DFT results

GGA-PBEsol run on Na6AsPSe8 [P-4, #81], ε_biax = +1.5% in the (001) plane finished: volume = 24.4 Å³/atom
GGA-PBE run on AgNO3 [R-3c] (remark: without LO-TO splitting) finished: top zone-centre optical mode = 1278 cm-1
GGA-PBE run on La2YLuO6 [Pm, #6], fixed La2YScO6 cell finished: mean NN distance = 2.188 Å, ⟨d_NN⟩ (Lu site, 5-fold coordination) = 2.157 Å
GGA-PBEsol run on PbSnSSe [Pmm2, #25] finished: E_form = -0.48 eV per atom
PET-OMat-S (machine-learned potential) run on Au3Cu3Sn2 [P-6m2, #187] (remark: without LO-TO splitting) finished: top zone-centre optical mode = 186 cm-1
MACE-MPA-0 (machine-learned potential) run on Hf2Si2SeS [P4mm, #99], uniaxial ε_[001] = +1.5%, ε_⊥ = 0 finished: lowest ω_opt(Γ) (< 0 if imaginary) = 89.31 cm-1
GGA-PBEsol run on TiRuAs [P-62m, #189], at 2 GPa finished: volume = 14.5 Å³/atom
MEAM (force field) run on L12 PdCu3, ε_biax = -4.5% in the (001) plane, all other strains zero finished: energy difference ΔE with respect to the unstrained lattice = 59.24 meV per atom, average in-plane normal stress (+ tensile, − compressive) = -19.73 GPa